Relaxed structures from a DFT study of the gas-phase protolysis AlH(CH3)2 + CH3CH2OH → Al(CH3CH2O)(CH3)2 + H2

They can include metastable forms and fragments. Learned potentials proposed many of the starting structures.

A free molecule (1 Al, 4 C, 11 H and 1 O atoms, singlet), relaxed in ωB97X-D3(BJ):
17
pbc="F F F"
Al 0.102 -0.712 0.797
C 1.789 -1.197 -0.057
H 2.11 -2.222 0.192
H 1.721 -1.125 -1.156
H 2.601 -0.514 0.25
C -0.853 -1.817 2.079
H -1.773 -1.333 2.443
H -1.134 -2.788 1.635
H -0.221 -2.049 2.954
C -0.924 1.711 -1.814
H -0.783 0.738 -2.313
H -2 1.84 -1.617
H -0.598 2.503 -2.507
C -0.137 1.767 -0.512
H 0.943 1.641 -0.727
H -0.254 2.764 -0.05
O -0.59 0.793 0.402

The reactants' complex (1 Al, 4 C, 13 H and 1 O atoms, singlet), relaxed in ωB97X-D3(BJ):
19
pbc="F F F"
Al -0.03 -0.763 1.288
C 1.059 0.872 1.49
H 1.749 0.76 2.347
H 1.697 1.081 0.612
H 0.46 1.778 1.692
C 0.913 -2.37 0.655
H 0.224 -3.193 0.399
H 1.598 -2.757 1.431
H 1.538 -2.173 -0.235
H -1.275 -0.931 2.296
C -0.783 1.743 -1.532
H -0.226 2.185 -0.694
H -0.373 2.138 -2.474
H -1.837 2.061 -1.468
C -0.666 0.232 -1.518
H 0.382 -0.096 -1.563
H -1.206 -0.23 -2.36
O -1.178 -0.344 -0.294
H -2.049 0.007 -0.072
